formula & case & functional & remark & result \\
\hline
pair of neutral Si and S atoms in vacuum & lowest electronic state found, relative to the separated-atom limit & scalar-relativistic PBE0 & not checked against measurements & interaction potential at an internuclear distance of 0.125 Å 11283.4 eV; interaction potential at an internuclear distance of 0.15 Å 8263.1 eV; interaction potential at an internuclear distance of 0.2 Å 4796.4 eV; interaction potential at an internuclear distance of 0.25 Å 3014.0 eV; interaction potential at an internuclear distance of 0.3 Å 2030.4 eV; interaction potential at an internuclear distance of 0.35 Å 1456.0 eV \\
second transition state in the aqueous cleavage of the Si-C bond of Si(OSiH3)2(OH)-CH3 (a cluster model of a low-k organosilicate) by HF & 3 further explicit waters, etchant at 1 mol/L, associative path; at this point: Si-C breaks and H transfer & B3LYP-D4/C-PCM & - & r(Si–C_leaving) 2.060 Å; imaginary frequency (absolute value) 1239 cm⁻¹ \\
adsorbed CH$_3$C(CH$_2$)OH on the Ru/Si-terminated (110) surface of CsCl-type RuSi & - & rev-vdW-DF2 & this method missed its lab check on binding energies & adsorption Gibbs free energy ΔG$_{ads}$(T, p) at T = 200 °C and p = 10 Pa, harmonic approximation 0.35 eV; adsorption Gibbs free energy ΔG$_{ads}$(T, p) at T = 300 °C and p = 10 Pa, harmonic approximation 0.61 eV; adsorption Gibbs free energy ΔG$_{ads}$(T, p) at T = 400 °C and p = 10 Pa, harmonic approximation 0.86 eV \\
CHCHO(ads) → CCHO(ads) + H(ads) on the Mo(321) surface & - & rev-vdW-DF2 & this method missed its lab check & E$_{TS}$ − E$_{IS}$, with the adsorbed reactant as initial state 0.37 eV \\